We ran r2SCAN meta-GGA on Ca4In3Ge (Pmm2) and found that its stiffness matrix element C44 is 14.3 GPa, its stiffness matrix element C55 is 33.1 GPa and its stiffness matrix element C66 is 36.8 GPa.